First-principles data

With DFT-r2SCAN, we obtain for In$_{3}$AlP$_{4}$ (I$\bar{4}$2m) (-1.6% biaxial strain in the (100) plane) (remark: without LO-TO splitting) an ω$_{max}$(Γ) of 424 cm⁻¹.
Calculations on chalcopyrite BeGeN$_{2}$ with DFT-PBEsol (remark: doubtful) yield an electron band mass of 0.37 mₑ.
Calculations on CuY$_{3}$N (Pm$\bar{3}$m) with DFT (LDA) yield a formation energy from the elements of -0.78 eV/atom.
Calculations on CuIn$_{2}$SnBi (P3m1) with PET-OMat-S (machine-learned potential) yield a formation energy from the elements of 0.09 eV/atom.
With r2SCAN+D3(BJ), we obtain for SiAsS (P$\bar{1}$) (+1.2% uniaxial strain along [100]) a min. optical phonon freq. at Γ (imag. as negative) of 113.5 cm⁻¹.
With DFT (LDA), we obtain for CuIn$_{2}$Sn$_{2}$ (Fmm2) a density of states within about 0.4 eV of the Fermi energy of 0.458 states/eV per atom.
With DFT-PBEsol, we obtain for α-AgGaO$_{2}$ (+3% uniaxial strain along [1-100]) a strain energy of 6.009 meV atom⁻¹ and a uniaxial stress (tension positive) of 5.673 GPa.
With RPA@r2SCAN, we obtain for TiZrB$_{4}$ (P6/mmm) a formation energy from the elements of -1.04 eV/atom.
Calculations on Ba$_{2}$AuCuP$_{2}$ (P$\bar{6}$m2) with DFT-PBEsol yield a formation energy from the elements of -0.85 eV/atom.
With DFT-r2SCAN, we obtain for HfZr$_{2}$SiC$_{4}$ (P3m1) (-1.5% biaxial strain in the (11-20) plane) a strain energy of 5.325 meV atom⁻¹ and an average of the two in-plane principal stresses (tension taken as positive) of -3.722 GPa.
With DFT-r2SCAN, we obtain for Ag$_{8}$B$_{3}$C (Pm$\bar{3}$m) a density of states within about 0.4 eV of the Fermi energy of 0.428 states/eV per atom.
Calculations on Co$_{2}$NiSn$_{4}$ (R$\bar{3}$m) with DFT-r2SCAN yield an average volume per atom of 17.9 Å³ per atom.